rock-salt SrTe [Fm-3m]; PBE+D3; static dielectric constant ε0: 12
HfSnO4 [P-4m2]; PBE; minimum optical phonon frequency ω_min at the Γ point (imaginary modes negative): 40.97 cm⁻¹